Computed values

Ru segregated to the Σ3 (112)[1-10] coherent twin STGB in body-centred cubic W (solute concentration per unit boundary area: 1.36 nm⁻²) was studied in r2SCAN (remark: this method missed its lab check), where its segregation energy at the most stable site, relative to the most stable site in bulk W (negative = bound) equals -0.63 eV.